Calculated properties

According to PBEsol, polar orthorhombic HfO₂ (space group Pca2_1) with 12.5% of the cations replaced by Al and 6.25% of the anions replaced by F (stress-free, one quasi-random Hf28Al4O60F4 cell, uniform polarization reversal with oxygen crossing the cation planes, through Pbcm) (remark: not checked against measurements; a more distorted form of the stress-free polar phase is lower) has a switching barrier of 151.2 meV per formula unit, an energy of the reversed state relative to the start, with the dopants left in place of 12.8 meV per formula unit and a spontaneous polarization (half the charge switched along c) of 80.8 μC/cm².
At the HSE06 on r2SCAN+rVV10 geometries level, AlN (wurtzite), Mg content 16.7% and Hf content 16.7% of cation sites (stress-free, one quasi-random Al32Mg8Hf8N48 cell, lowest unconstrained path found for polarization reversal in 48 formula units) (remark: not checked against measurements) shows a switching barrier of 58.9 meV per formula unit.
At the LDA level, orthorhombic Pca2_1 ZrO₂ with La and Gd on 3.12% and 3.12% of the cation sites and compensating V_O on 1.56% of the O sites (stress-free, one quasi-random Zr30LaGdO63 cell, uniform polarization reversal through the tetragonal structure) (remark: not checked against measurements) shows a switching barrier of 33.3 meV per formula unit, an energy of the reversed state relative to the start, with the dopants left in place of 25.6 meV per formula unit and a spontaneous polarization (half the charge switched along c) of 49.2 μC/cm².
At the LDA level, polar orthorhombic (Pca21) Hf0.5Zr0.5O2 with Ga on 6.25% of the cation sites and compensating vacancies on 1.56% of the O sites ((001) film at -1% biaxial strain, one quasi-random Hf15Zr15Ga2O63 cell, uniform polarization reversal with the polar and spacer layers swapping roles) (remark: not checked against measurements) shows a switching barrier of 44.2 meV per formula unit, an energy of the reversed state relative to the start, with the dopants left in place of 27.7 meV per formula unit and a spontaneous polarization (half the charge switched along c) of 50.7 μC/cm².
At the r²SCAN level, polar orthorhombic (Pca21) Hf₀.₅Zr₀.₅O₂ with B on 6.25% of the cation sites and compensating vacancies on 1.56% of the O sites (stress-free, one quasi-random Hf15Zr15B2O63 cell, uniform polarization reversal with oxygen crossing the cation planes, through Pbcm) (remark: not checked against measurements) shows a switching barrier of 235.9 meV per formula unit, an energy of the reversed state relative to the start, with the dopants left in place of 18.0 meV per formula unit and a spontaneous polarization (half the charge switched along c) of 75.9 μC/cm².
According to r²SCAN, polar orthorhombic (Pca21) Hf₀.₅Zr₀.₅O₂ with Ge on 6.25% of the cation sites (stress-free, one quasi-random Hf15Zr15Ge2O64 cell, uniform polarization reversal with the polar and spacer layers swapping roles) (remark: not checked against measurements; another path to the same state is lower) has a switching barrier of 28.4 meV per formula unit.
According to r²SCAN, wurtzite AlN doped with 2.08% B on the cation sites (stress-free, one quasi-random Al47BN48 cell, lowest unconstrained path found for polarization reversal in 48 formula units) (remark: not checked against measurements) has a switching barrier of 85.7 meV per formula unit.
At the r2SCAN+rVV10 level, polar orthorhombic (Pca21) ZrO₂ with Ti on 6.25% of the cation sites ((111) film at -2% biaxial strain, one quasi-random Zr30Ti2O64 cell, uniform polarization reversal through the tetragonal structure) (remark: not checked against measurements) shows a switching barrier of 30.3 meV per formula unit, an energy of the reversed state relative to the start, with the dopants left in place of -1.7 meV per formula unit, a spontaneous polarization (half the charge switched along c) of 57.9 μC/cm² and a spontaneous polarization (normal to the film) of 34.5 μC/cm².
According to r2SCAN+rVV10, orthorhombic Pca2_1 HfO₂ with La and Sc on 3.12% and 3.12% of the cation sites and compensating V_O on 1.56% of the O sites (stress-free, one quasi-random Hf30LaScO63 cell, uniform polarization reversal with the polar and spacer layers swapping roles) (remark: not checked against measurements; another path to the same state is lower) has a switching barrier of 93.7 meV per formula unit.
At the LDA level, polar orthorhombic (Pca21) ZrO₂ with B on 12.5% of the cation sites and compensating vacancies on 3.12% of the O sites (stress-free, one quasi-random Zr28B4O62 cell, uniform polarization reversal with oxygen crossing the cation planes, through Pbcm) (remark: not checked against measurements; the polar phase is strongly distorted) shows a switching barrier of 219.1 meV per formula unit, an energy of the reversed state relative to the start, with the dopants left in place of -3.3 meV per formula unit and a spontaneous polarization (half the charge switched along c) of 83.6 μC/cm².
At the r2SCAN+rVV10 level, polar orthorhombic (Pca21) Hf₀.₅Zr₀.₅O₂ with Gd on 12.5% of the cation sites and Nb on 12.5% of the cation sites (stress-free, one quasi-random Hf12Zr12Gd4Nb4O64 cell, uniform polarization reversal with oxygen crossing the cation planes, through Pbcm) (remark: not checked against measurements) shows a switching barrier of 119.0 meV per formula unit, an energy of the reversed state relative to the start, with the dopants left in place of 0.8 meV per formula unit and a spontaneous polarization (half the charge switched along c) of 66.7 μC/cm².
At the r²SCAN level, wurtzite GaN doped with 25% Lu on the cation sites (stress-free, one quasi-random Ga36Lu12N48 cell, lowest unconstrained path found for polarization reversal in 48 formula units) (remark: not checked against measurements) shows a switching barrier of 83.1 meV per formula unit.
At the r2SCAN+rVV10 level, polar orthorhombic (Pca21) ZrO2 with Ce on 18.8% of the cation sites (stress-free, one quasi-random Zr26Ce6O64 cell, uniform polarization reversal with oxygen crossing the cation planes, through Pbcm) (remark: not checked against measurements) shows a switching barrier of 120.7 meV per formula unit, an energy of the reversed state relative to the start, with the dopants left in place of 1.2 meV per formula unit and a spontaneous polarization (half the charge switched along c) of 74.6 μC/cm².
According to HSE06 on r2SCAN+rVV10 geometries, polar orthorhombic ZrO₂ (space group Pca2₁) ((111) film at +3% biaxial strain, uniform polarization reversal with the polar and spacer layers swapping roles) (remark: not checked against measurements; may be too low, as this method's own top may lie elsewhere; another path to the same state is lower) has a switching barrier of 10.4 meV per formula unit.
According to r²SCAN, Mg/O co-substituted wurtzite Al₀.₆₇Sc₀.₃₃N (2.08% of cation sites Mg, 2.08% of anion sites O) (stress-free, one quasi-random Al31Sc16MgN47O cell, lowest unconstrained path found for polarization reversal in 48 formula units) (remark: not checked against measurements) has a switching barrier of 63.8 meV per formula unit.
According to r2SCAN+rVV10, AlN (wurtzite), Mg content 16.7% and Ta content 8.33% of cation sites ((0001) film at -2% biaxial strain, one quasi-random Al36Mg8Ta4N48 cell, uniform polarization reversal through the layered hexagonal structure) (remark: not checked against measurements) has a switching barrier of 476.2 meV per formula unit, an energy of the reversed state relative to the start, with the dopants left in place of 6.5 meV per formula unit and a spontaneous polarization (half the charge switched along c) of 137.5 μC/cm².